| formula | space group | case | functional | remark | result |
|---|---|---|---|---|---|
| Cd1 Cu2 Ge1 S3 Se1 | Cm | - | DFT (r2SCAN) | - | K_0 74 GPa |
| Mn1 S1 | I-4m2 | - | hybrid DFT (HSE06) | - | calculated band gap E_g 3.6 eV |
| Gd3 In1 Mg2 | Cmmm | - | DFT (PBEsol) | - | calculated band gap E_g 0.0 eV |
| Fe4 Ta1 Zn1 | F-43m | - | DFT (r2SCAN) | - | K_0 173 GPa |
| Mo1 Nb1 | Cmmm | - | DFT (PBEsol) | - | mean atomic volume 16 A^3/atom |
| SnGe3SSe3 | I4mm | - | MACE-MPA-0 (machine-learned potential) | without LO-TO splitting | ω_max(Γ) 194 cm⁻¹ |
| In5GaP3Sb3 | P3m1 | -1.2% uniaxial strain along [0001] | hybrid DFT (HSE06) | - | calculated band gap E_g 0.0 eV |
| Ba1 Ca5 O6 | C2/m | - | DFT (PBEsol) | doubtful | hole effective mass (harmonic mean over directions) 1.214 m_e |